SnO (Cmce), Cmc21 symmetry before relaxation / rev-vdW-DF2 / energy relative to the Cmce (form 1) structure 0.000 meV/atom